First-principles data

The (100) surface of MnCo5Ga2 in I4/mmm (6.0 Å film) was studied in r²SCAN, where its WF equals 4.8 eV.